Computed values

Crystal; Space group; System; Theory; Remark; Result
cobalt nickel aluminum silicide CoNi4Al3Si2; Amm2; -; MACE-MPA-0 (machine-learned potential); -; cell volume per atom 11.5 Å3/atom
Hf2CoAuSn2 intermetallic; R3m; neutral hafnium vacancy (10-fold site), 24-atom supercell; DFT-PBEsol; -; "mean radial shift ⟨Δr⟩ of the defect's first neighbours (negative if inward) -0.036 Å; largest displacement magnitude among host-lattice atoms 0.114 Å"
AlGaNP; Pmn21; -; DFT-PBEsol; -; formation energy from the elements -0.47 eV per atom
As7Ga8Sb; Cm; lead on the gallium site (site 4 of 8), on 1 of 24 sublattice sites; DFT-PBEsol; -; "lattice parameter a 7.093 Å; cell length b 4.094 Å; cell length c 26.72 Å; average distance from the dopant site to its 4 nearest neighbors 2.721 Å; per-atom volume change ΔV/V0 1.762 %"
niobium tungsten oxide NbWO4; P21/c; -; DFT-PBE; -; cell volume per atom 10.7 Å3/atom
TiCl4; P2/c; -; optB88-vdW; -; K0 17 GPa
HfCoNiSi2; C2/m; (010) surface, 5.5 Å film; DFT-PBEsol; -; average DOS within approximately ±0.2 eV of the Fermi level 0.963 states/eV per atom
Cd5STe4; Cm; -; TPSS; -; electron effective mass 0.09 m_e
rubidium potassium lanthanum telluride RbKLa2Te4; C2/m; (010)-oriented surface, 7.1 Å thick film; PET-OMat-S (machine-learned potential); -; E_surf 0.45 J/m2
AlBN2; P-4m2; oxygen on the nitrogen site, doped with 6.25% oxygen, biaxially strained by -1% in the ordered crystal's own (001) plane; PBE+D3; -; "net spin magnetic moment per cell 0.941 μ_B; largest single-site spin moment (m_max) 0.550 μ_B"
MoSeTe; R3m; 2D sheet, 3-layer-thick film; DFT (LDA); doubtful; CBM depth below vacuum 5.46 eV
zinc-blende InSb; F-43m; (110) surface, 11.5 Å film; DFT-PBEsol; -; "mean NN distance 2.813 Å; slab thickness between the outermost nuclei 9.774 Å; minimum atomic pair distance r_min 2.794 Å"
Se2Si; I-42d; (110)-oriented surface, 10.6 Å thick film; WC; doubtful: it includes the strain energy of another functional's geometry; E_surf 0.57 J/m2
CaAg intermetallic; P4/mmm; -; DFT (r2SCAN); -; average DOS within approximately ±0.4 eV of the Fermi level 0.650 states/eV per atom
zirconium sulfide ZrS2; -; neutral sulfur antisite on the zirconium site in a sheet, 36-atom supercell; DFT-PBE; doubtful; valence band maximum below the vacuum level 6.34 eV
IrO2; P42/mnm; Sb substituting for Ir, 1 in 8; DFT (r2SCAN); -; average DOS within approximately ±0.4 eV of the Fermi level 0.414 states/eV per atom
BInP2; R3m; -; PET-MAD-S 1.6 (machine-learned potential); -; K0 88 GPa
SrF2; Pnma; (001) surface, 14.8 Å film; DFT-PBEsol; -; CBM depth below vacuum 1.01 eV
C2KLaO6; Cm; (010)-oriented surface, 7.8 Å thick film; DFT-PBEsol; -; calculated direct gap Eg,dir 4.217 eV
Mg2SiSe6S; R3; -; PBE+D3(BJ); -; "lattice parameter a 6.385 Å; cell length c 19.66 Å; density 4.181 g/cc; mean NN distance 2.326 Å; average spacing between adjacent layers 6.554 Å"
Na2AgIn3S6; C2/m; (010) surface, 11.3 Å film; DFT (r2SCAN); -; valence band maximum below the vacuum level 5.52 eV
K2NbO6Sb; Fm-3m; tin on the niobium site, on 1 of 4 sublattice sites; DFT-PBE; -; ΔE_sub 6.25 eV
Br3Cl3Ru2; Amm2; neutral bromine antisite on the chlorine site (site 1 of 2), 32-atom supercell; DFT (LDA); doubtful; average DOS within approximately ±0.4 eV of the Fermi level 0.633 states/eV per atom
Pt2Ni intermetallic; P-3m1; (0001)-oriented surface, 12.9 Å thick film; SevenNet-l3i5 (machine-learned potential); -; E_surf 1.11 J/m2